Compound	Space group	Case	Method	Remark	Result	lab value
orthorhombic VGaCs4P4	I222	-	DFT (LDA)	-	E_f -0.5 eV atom⁻¹	-
K2TaNbO6	R3m	+1.5% biaxial strain in the (0001) plane	RPBE	-	calculated lowest direct band-gap energy E_dir 2.424 eV	-
SiC	P3m1	-	DFT (LDA)	-	lattice parameter along the a axis 2.944 Å; cell parameter along the c axis 16.84 Å; calculated density 3.162 g/cm3; average nearest-neighbor distance 1.777 Å; min. NN distance for Si 1.822 Å	SiC (6H, P63mc): density = 3.21 g/cm³
trigonal GeSi7C7Sn	P3m1	-	MACE-MPA-0 (machine-learned potential)	-	C44 68.14 GPa; isotropic Poisson ratio (VRH) 0.273; hardness (Vickers, empirical estimate) 12.98 GPa; longitudinal wave speed c_L in a polycrystal 8.281 km s⁻¹; polycrystalline shear wave velocity 4.629 km s⁻¹; Debye temperature (elastic) 666.3 K	-
cubic CdMoCs2F6	Fm-3m	-	MACE-MPA-0 (machine-learned potential)	without LO-TO splitting	maximum zone-center phonon frequency (no LO-TO splitting) 400 1/cm	-
orthorhombic FeSb	Cmcm	ε_biax = +0.5% in the (001) plane	DFT-PBEsol	-	mean atomic volume 17 A^3/atom	-
hexagonal VWSe4	P-6m2	-	DFT (LDA)	doubtful: it includes the strain energy of another functional's geometry	E_f -0.7 eV atom⁻¹	-
tetragonal Al3NiRhRu	P4mm	-	DFT-PBE	-	D(E) averaged from about 0.2 eV below to about 0.2 eV above E_F 0.281 states/eV per atom	-